Formula & Symmetry & Theory & Volume [Å³/atom] \\
\hline
AsNO & Cc & HSE06 hybrid DFT & 15.2 \\